cubic IrF3 in Pm-3m; HSE06; calculated least direct gap 2.46 eV; density 6.48 g/cm³; energy above competing phases 170 meV/atom